Crystal	Symmetry	System	Theory	Result
trigonal Sc3Cu4Sn2	P31m, no. 157	-	r2SCAN	density of states N(E) averaged over approximately E_F ± 0.4 eV 0.544 states/eV per atom
hexagonal Ti4GaAlN2	P-6m2, no. 187	(11-20) face, 7.4 Å film	PBEsol	surface energy 2.45 J m⁻²
tetragonal Ta2Ru	I4/mmm, no. 139	(001) face, 4.8 Å film	r2SCAN+SOC	surface energy 3.72 J m⁻²
tetragonal Nb2MoNi	P4/mmm, no. 123	Ti_{Nb}, 1 in 16	r2SCAN	a-axis length 3.212 Å; lattice parameter c 6.009 Å; average of the 14 shortest interatomic distances from the doping site 2.842 Å; ΔV_atom/V_atom -0.265 %
tetragonal CaY3Ag4	P4/mmm, no. 123	Ag_{Y}⁰ (site 2 of 3), 32-atom cell	HISS	density of states N(E) averaged over approximately E_F ± 0.4 eV 0.560 states/eV per atom
tetragonal Ba4Zr3O10	I4/mmm, no. 139	Cs_{Ba} (9-fold site), 1 in 8	PBEsol	computed widest DOS gap near the Fermi level E_F 3.143 eV; computed energy of the lowest unoccupied state relative to the highest occupied state 0.000 eV
tetragonal Ga2AlBN4	P-42m, no. 111	-	HSE12s	computed widest DOS gap near the Fermi level E_F 4.504 eV; computed energy of the lowest unoccupied state relative to the highest occupied state 4.504 eV
Heusler MnCo2Si	-	As_{Si}, 1 in 8	PET-OMat-S (machine-learned potential)	ΔE_sub 1.24 eV